DFT results

cubic Cu [Fm-3m], C_i–S_Cu defect pair, 108-site supercell, 3.43 Å apart, sharing no host neighbours, C beside 6 Cu
functional: PBEsol on rescaled r²SCAN geometries
remark: not checked against measurements
binding energy (positive if they attract): 0.065 eV